Simulation summary

Within DFT (PBEsol), the As2 Ga3 In1 Sb2(11$\bar{2}$0) surface (P3m1, trigonal) (6.4 Å film) is found to have a conduction band minimum below the vacuum level of 4.45 eV.
Within DFT-LDA, the Ba1 O6 Ta2(100) surface (Pbam, orthorhombic) (6.1 Å film) is found to have a conduction band minimum below the vacuum level of 3.21 eV.
the B1 RbH(110) surface (6.3 Å film) was studied in HSE06@PBE, where its conduction band minimum below the vacuum level equals 0.89 eV.
Within DFT (PBEsol), the (100) surface of Pb2SSe (P4/nmm) (8.6 Å film) is found to have a conduction band minimum below the vacuum level of 3.54 eV.
Within DFT (PBE), the Hf1 O2(100) surface (P4$_{2}$/nmc, tetragonal) (5.3 Å film) is found to have a conduction band minimum below the vacuum level of 2.03 eV. In the lab, Hf1 O2 (phase not stated) shows an electron affinity of 2.5 eV.
Within DFT (PBEsol), the Lu1 Nb1 O4(110) surface (I4$_{1}$/amd, tetragonal) (10.1 Å film) is found to have a conduction band minimum below the vacuum level of 3.72 eV.
A 2D slab of Hf2 S3 Se5 Zr2 was studied in BLYP, where its conduction band minimum below the vacuum level equals 4.88 eV.
Within DFT (PBE), the rocksalt PbSe(110) surface (13.1 Å film) is found to have a conduction band minimum below the vacuum level of 3.72 eV. When PbSe (Fm-3m) is measured, the electron affinity is 4.2 eV.
Within SCAN, the B2 CsBr(110) surface (15.0 Å film) is found to have a conduction band minimum below the vacuum level of 0.73 eV.
Within hybrid DFT (HSE06), the Al1 N1(110) surface (F$\bar{4}$3m, cubic) (9.3 Å film) is found to have a conduction band minimum below the vacuum level of 2.51 eV. Experimentally, Al1 N1 (wurtzite, P63mc) has an electron affinity of 1.9 eV (298 K).
Within WC, a sheet of Sn2S3Se is found to have a conduction band minimum below the vacuum level of 5.25 eV.
Within DFT (PBEsol), the zincblende CdS(110) surface (6.2 Å film) is found to have a conduction band minimum below the vacuum level of 4.14 eV. Experiment gives CdS (P63mc) an electron affinity of 4.5 eV.